DFT results

According to PET-OMat-S (machine-learned potential), ordered Ga0.5Al0.5Sb in R3m has a volume per atom of 30 Å^3/atom.

At the DFT-PBE level, TaNbO5 in Pmm2 (biaxially strained by -2% in the (100) plane) shows a volume per atom of 14 Å^3/atom.

According to GLLB-SC, bulk Janus 3R-MoSSe (biaxially strained by +1% in the (0001) plane) has a me* of 0.62 m₀.

According to DFT (LDA), a 2D sheet of arsenic (uniaxial strain of +3% in the sheet plane, transverse to the shortest primitive vector, no Poisson relaxation) has a CBM depth below vacuum of 4.1 eV.

At the DFT-PBE level, Mg4SSeTe2 in Pm (at 1.5 GPa) shows a lattice parameter along the a axis of 6.014 Å, a unit-cell parameter b of 4.315 Å, a unit-cell edge length c of 8.713 Å, a density of 3.403 g cm⁻³ and an average distance from each atom to its closest neighbor of 2.563 Å.

According to SevenNet-l3i5+D3(BJ) (machine-learned potential), Pb2HgI6 in P3m1 has a min. optical phonon freq. at Γ (imag. as negative) of 10.09 1/cm.

According to DFT-PBEsol, ferroelectric lithium metatantalate (biaxially strained by +1.2% in the (0001) plane) has a relative change in the (0001) interplanar spacing of -0.710 %.

At the DFT (r2SCAN) level, Ba2RuNbO6 in Fm-3m (remark: doubtful: it includes the strain energy of another functional's geometry) shows a heat of formation of -2.7 eV/atom.